First-principles data

According to rev-vdW-DF2, the reaction Ir(cod)(Cp)* → Ir(cyclo[CCH2CH2CHCHCH2CH2CH])(Cp)* + H* on Ir(111) precovered with 1.2 (Cp) per nm² (1.61 nm² cell, cod: 1,5-cyclooctadiene) (remark: this method missed its lab check on clean surfaces' barriers; it binds differently on the clean surface) has an energy of the transition state less that on the clean surface, both relative to the gas of 0.50 eV. According to optB88-vdW//rev-vdW-DF2, the reaction HCl* + O* → OH* + Cl* on Ru(0001) precovered with 9.8 O per nm² (slab cell with a surface area of 1.02 nm²) (remark: the same calculation in rev-vdW-DF2 missed its lab check on clean surfaces' barriers; the clean surface's value is doubtful) has an energy of the transition state less that on the clean surface, both relative to the gas of 0.86 eV. According to optB88-vdW//rev-vdW-DF2, HCOOH* dissociation to CHOH* and O* on the Rh(111) surface with 1.9 preadsorbed EtCp ligands per nm² (slab cell with a surface area of 1.57 nm²) (remark: the same calculation in rev-vdW-DF2 missed its lab check on clean surfaces' barriers; the clean surface's cell may differ in width) has an energy of the transition state less that on the clean surface, both relative to the gas of -0.10 eV. At the RPBE//rev-vdW-DF2 level, the reaction Mo((CH3)3CN)2(N(CH3)2)2* → Mo((CH3)3CN)2(N(CH3)2)* + N(CH3)2* on Mo(321) precovered with 9.0 NH per nm² (slab cell with a surface area of 1.67 nm²) (remark: the layer rearranges into a higher form than its reference, and a lower one may exist; the search may have missed a lower arrangement of the layer) shows an energy of the transition state less that on the clean surface, both relative to the gas of 1.51 eV.